DFT results

1. rhombohedral Cd6 Mg1 S7 (R3m): GW (G₀W₀@r2SCAN) calculated minimum vertical band gap 2.354 eV